First-principles data

Task: estimate the HSE06 result for substitutional F on the O site in amorphous Ga-Zn-O (Ga:Zn = 1:1) (O position with first-shell Ga at 1.86, 1.87 Å and Zn at 1.93 Å in the undefected host, EF at the CB minimum, (1/2)F₂ and (1/2)O₂ as energy references) (remark: a learned potential made the glass; not checked against measurements; one site in one model).
Answer: formation energy at charge +1 -0.54 eV

Q: What does r2SCAN give for an O atom (bonded to 3 In and 1 Ga; 3.86 Å from the defect) at an O vacancy holding one H (charge +1; as H on metal; the missing O was bonded to 4 In; nearest metals In at 2.0 Å, In at 2.2 Å, In at 2.3 Å, In at 2.6 Å and In at 3.6 Å) in amorphous In-Ga oxide (In:Ga = 2:1) (remark: not checked against measurements; a learned potential made the glass; without the cell's charged background, about 0.2 eV higher per unit of positive charge; with the core hole its sign may differ)?
A: The O 1s BE shift (initial state only) vs. mean O BE of the defect-free film is 0.63 eV and the ΔEB(O 1s, initial state) with respect to the same site in the defect-free cell is 0.06 eV.

Q: What does HISS give for B at a substitutional site adjacent to Te at a substitutional site in diamond cubic silicon (total spin moment of 0 μB in the +1 charge state and 1 μB in the 0 charge state) (remark: depends on the cell's size; such values missed their lab check)?
A: The luminescence band width at 0 K for capture of a hole by the defect with charge 0 is 0.07 eV.

Task: estimate the transition-state theory on HSE06-D3(BJ)//r²SCAN+rVV10 result for the etch step (*NH)SiF(CH3)2 + HF(g) + H2O(g) → *NH2 + H2O(g) + SiF2(CH3)2(g) (HF breaking the last Si-N back bond, with H2O as the proton's relay) on hydroxylated α-cristobalite SiO₂(101) (4.9 OH/nm², single silanols) (1.63 nm² slab model) (remark: r2SCAN+rVV10 missed its lab check on barriers; a higher saddle may lie on the way; the products lie above the transition state).
Answer: decadic logarithm of the barrier-crossing rate constant in s⁻¹ from the adsorbed state at 25 °C -1.5, decadic logarithm of the barrier-crossing rate constant in s⁻¹ from the adsorbed state at 250 °C 4.4 and decadic logarithm of the barrier-crossing rate constant in s⁻¹ from the adsorbed state at 600 °C 7.5

Task: estimate the ωB97M-V//ωB97X-D3(BJ) result for the gas-phase electron–SbH₂(NiPr₂) collision process yielding the SbH(NiPr₂)⁺ fragment ion, a neutral H atom and 2 free electrons (remark: not checked against measurements).
Answer: 0 K thermochemical threshold energy 9.11 eV

Q: What does r²SCAN+rVV10 give for a surface Zr atom (bonded to 7 O, and to O of the adsorbate; 1.7 Å below the adsorbate-free surface's top heavy atom) beside intact adsorbed Si(OEt)4 on hydroxylated m-ZrO₂(1̄11) at a bridging OH coverage of 4.5 nm⁻² (coverage = 0.75/nm2) (remark: a bond of the surface opens)?
A: The shortest Zr–O bond is 2.01 angstrom, the distance from Zr to its farthest bonded O neighbor is 2.38 angstrom and the Zr(surface)-O(adsorbate) bond distance is 2.56 angstrom.

Task: estimate the r2SCAN result for C replacing O adjacent to Sc replacing Hf in m-hafnium dioxide (most stable geometry for each charge state) (remark: the spin is unsure; the supercell may bias an open shell's anisotropy; not checked against measurements).
Answer: biaxial strain coefficient of the formation energy ((001) plane, tensile strain positive) in charge state +1, Fermi energy at the valence-band maximum 19 meV/% and rate of change of formation energy with axial tensile strain, stress applied along [100] only, charge +1, electron chemical potential at the valence band maximum -22 meV/%

Task: estimate the binary-encounter-Bethe (BEB) theory on G0W0 levels//ωB97X-D3(BJ) result for gaseous VCl4 (name: vanadium tetrachloride) (remark: not checked against measurements).
Answer: electron-impact ionization rate constant (Maxwellian EEDF, Te = 2 eV) 2.6e-16 m³/s, electron-impact ionization rate constant (Maxwellian EEDF, Te = 3 eV) 2.7e-15 m³/s, electron-impact ionization rate constant (Maxwellian EEDF, Te = 5 eV) 2e-14 m³/s and electron-impact ionization rate constant (Maxwellian EEDF, Te = 10 eV) 1.1e-13 m³/s

Q: What does r²SCAN+rVV10 give for the etch step (*Ge)SiI3 + I(g) → *Ge• + SiI4(g) (I• breaking the last Si-Ge back bond, from the Si side) on Ge(111), with one H on each top Ge atom (1.25 nm² cell) (remark: its electronic state is in doubt; without the halogen atom's spin-orbit coupling)?
A: The ΔE_ZPE for the reaction, from isolated reactants to isolated products is -0.01 eV.

Q: What does LAK on r²SCAN geometries give for AlP (F-43m) with O on 3.12% of the P sites (7.6×10²⁰ cm⁻³) (periodic array of neutral dopants, at the undoped r2SCAN lattice, site symmetry 3m, no spin-orbit coupling) (remark: not checked against measurements; other states lie between the host-like edges)?
A: The calculated ΔEg on doping (host-like band edges) is 0.042 eV.

Task: estimate the PBEsol on r²SCAN+rVV10 geometries result for an unsupported ultrathin film of alpha-phase Ga₂O₃ (corundum, R3̄c) consisting of 10 cation layers parallel to (101̄0) (indexed in a 5.0 × 5.0 × 13.4 Å basis, double-sided H₂O adsorption, 7 per side per 67 Å² cell) (remark: the same calculation in r2SCAN+rVV10 missed its lab check).
Answer: surface energy σ (mean of both faces, relative to the crystal and free H2O at 0 K) -0.58 J/m^2 and integral adsorption energy per H₂O, starting from the uncovered film (negative for exothermic uptake) -1.306 eV

Task: estimate the rev-vdW-DF2 result for a single In-for-Ru substitution in the uppermost atomic plane of Ru(101̄1) (remark: this method missed its lab check on pure metals).
Answer: ΔE_sub (In from InH₃(g) − 3/2 H₂(g), Ru to Ru(s)) -3.58 eV and segregation energy E_seg with respect to the same type of site at a depth of 4.4 Å (negative if this site is favoured) -2.57 eV

Task: estimate the r²SCAN+rVV10 with PBEsol's Born charges and ε∞ result for perovskite-type SrTiO₃ in which barium replaces 4 of the strontium atoms in 8 formula units (one quasi-random cell, (110) film at -2% biaxial strain, space group Ama2, pseudocubic axes a ≤ b, single domain at 0 K and fixed strain) (remark: this method missed its lab check; for one orientation of the dopants; the cell is polar, so this may be a frozen ferroelectric's response; omits the quantum motion that keeps real SrTiO3 non-polar).
Answer: mean static dielectric constant ε0 95.2, static dielectric constant εs normal to the film plane 72.8, static εr (E ∥ a) 78.6, static κ along the b axis 78.6 and zero-frequency relative permittivity for E ∥ c 128

Task: estimate the r²SCAN on HSE06 geometries result for Mn replacing Ga adjacent to a N vacancy in α-gallium(III) nitride (Q = +2, S = 3/2, point group ~Cs) (remark: may be spin-contaminated).
Answer: combined contribution of all gallium atoms to the net spin magnetisation -0.34 electrons, combined contribution of all manganese atoms to the net spin magnetisation 3.56 electrons and combined contribution of all nitrogen atoms to the net spin magnetisation -0.23 electrons

Q: What does PBE0-D3(BJ)/SMD//B3LYP-D4 give for H₃PO₄-induced splitting of Si(OH)₂F-OSi(OH)₃ (SiO₂ model cluster) at its Si–O bond with H₃O⁺ as co-reactant under aqueous conditions (3 additional explicit water molecules, 1 M preassociated etchant, associative pathway) (remark: this method missed its lab check)?
A: The G(reactant complex) − G(separated reactants) at 25 °C is 1.4 kJ/mol, the Gibbs free energy change at 25 °C from the separated reactants to transition state 1 (Si-O bond-forming step) is 49.1 kJ/mol, the G(first intermediate, adduct) − G(separated reactants) at 25 °C is 32.7 kJ/mol, the relative free energy of the second transition structure (H transfer) at 25 °C, with the sum of the isolated reactants set to zero is 59.2 kJ/mol, the second-intermediate free energy referenced to the free reactants (adduct, 25 °C) is 54.4 kJ/mol and the Gibbs free energy change from the isolated reactants to transition state 3 (silicon–oxygen bond scission) at 25 °C is 55.2 kJ/mol.

Q: What does r²SCAN+rVV10 give for an O vacancy with 2 La in place of 2 Hf beside it near the interface of amorphous HfO2 on monolayer WS2 (1.1 Å into the a-HfO₂ from interface 1) (remark: one site in one model; one charge is only metastable; a nearby site is lower; a lower state of another sort isn't counted; the same calculation in HSE06 missed its lab check)?
A: The ε(+1/0) − E_VBM (monolayer WS₂) is -0.72 eV.

Task: estimate the r²SCAN + T-matrix and Boltzmann transport result for Pb replacing Mg in B1 magnesia (charge state +2, free-carrier scattering neglected, defect concentration 1 × 10²⁰ cm⁻³) (remark: this method missed its lab check on dopants that give free carriers; the defect's scattering is probably a little low).
Answer: mean phonon scattering rate at 2 THz due solely to defect-induced IFC changes 0.11 ns⁻¹, mean phonon scattering rate at 3 THz due solely to defect-induced IFC changes 0.73 ns⁻¹, mean phonon scattering rate at 4 THz due solely to defect-induced IFC changes 2.6 ns⁻¹, mean phonon scattering rate at 6 THz due solely to defect-induced IFC changes 13 ns⁻¹, mean phonon scattering rate at 8 THz due solely to defect-induced IFC changes 78 ns⁻¹ and mean phonon scattering rate at 12 THz due solely to defect-induced IFC changes 200 ns⁻¹

Task: estimate the HISS result for a Ga vacancy near the SiO₂ interface on both polar faces of Al₀.₂₅Ga₀.₇₅N (depth 3.9 Å in Al₀.₂₅Ga₀.₇₅N, interface 2 = N-polar (0001̄) Al₀.₂₅Ga₀.₇₅N meeting SiO₂, 4 N nearest neighbours) (remark: one site in one model; a metastable level in HSE06; a broken-symmetry spin state; the same calculation in HSE06 missed its lab check).
Answer: +1/0 CTL relative to the Al₀.₂₅Ga₀.₇₅N VBM 1.46 eV

Q: What does r²SCAN+rVV10 on rescaled r²SCAN geometries give for an interstitial F atom in zirconium diboride [P6/mmm, #191] (ground-state configuration, F adjacent to 3 Zr and 8 B, for HF reacting to give dissolved F and free H₂) (remark: not checked against measurements)?
A: The solution energy without ZPE correction is 5.38 eV and the E_sol incl. r2SCAN ZPE is 5.36 eV.

Task: estimate the harmonic transition-state theory on r²SCAN+rVV10//rev-vdW-DF2 result for the reaction CH3OH* → CH2OH* + H* on Rh(111) precovered with 3.0 PF3 per nm² (1.01 nm² cell) (remark: the same calculation in rev-vdW-DF2 missed its lab check on clean surfaces' barriers; any barrier to entering the layer is left out; the slab's lower magnetic state isn't used).
Answer: base-10 logarithm of the reaction probability per incident gas molecule at 300 °C, if not blocked by the layer -0.6

Task: estimate the rev-vdW-DF2 result for CH₃CH(CH₃)CH₃ adsorbate on Ni₂Al₃(101̄1), Al-terminated.
Answer: C–C bond distance in the adsorbate 1.53 angstrom

Task: estimate the HISS result for H interstitial in an amorphous In-Ga mixed oxide (In:Ga = 1:5 by moles of metal) (sample #8 (180 atoms), Fermi level at the CBM, relative to ½H₂) (remark: a learned potential made the glass; not checked against measurements).
Answer: formation energy E_f at the most favorable site for charge -1, with the -1 state restricted to the hydride 0.01 eV

Task: estimate the PBEsol with a finer k-mesh on r²SCAN+rVV10 geometries result for a shorted capacitor of wurtzite Al0.86B0.14N (0001) between N-ended TiN(111) electrodes (8 cation planes thick, ordered alloy with zigzag chains of the rarer cation, rock-salt TiN strained to fit the film, single domain) (remark: the same calculation in r2SCAN+rVV10 missed its lab check; an electrode reconstructed; an interface reacted; includes any change in the interface's bonding).
Answer: Φn(P away from electrode) − Φn(P toward electrode) 0.04 eV

Q: What does HSE06 on r²SCAN+rVV10 geometries give for Li/Al co-substituted ZnO in the layered hexagonal phase, kept flat, with cation-site fractions of 16.7% and 16.7%, respectively (0 GPa, Zn₃₂Li₈Al₈O₄₈ quasirandom supercell, single configuration) (remark: not checked against measurements)?
A: The relative energy (wurtzite phase = 0) is 83.7 meV per formula unit.